Simulation summary

orthorhombic V$_{4}$SiAs$_{4}$ (space group Pmmn)
functional: r2SCAN+rVV10
calculated density: 6.68 g/cm³
E$_{hull}$ (compound itself excluded from the hull): 87 meV/atom
cohesive energy E$_{c}$: 4.61 eV/atom
electronic DOS g(E$_{F}$): 0.31 per eV per atom

monoclinic Sr$_{3}$MgGeP$_{4}$ (space group Pc)
functional: r²SCAN
heat of formation: -1.01 eV/atom

trigonal Al$_{2}$N (space group P3)
functional: r²SCAN
net magnetic moment μ: 0.00 μ_B/atom

orthorhombic AgTiO$_{2}$ (space group Cmc2$_{1}$)
functional: r2SCAN+U
net magnetic moment μ: 0.00 μ_B/atom